Calculated properties

[hybrid DFT (HSE06)] Cl₂I₂K₂Mg (I4/mmm), under 1.5 GPa pressure: atomic volume = 30.4 Å3/atom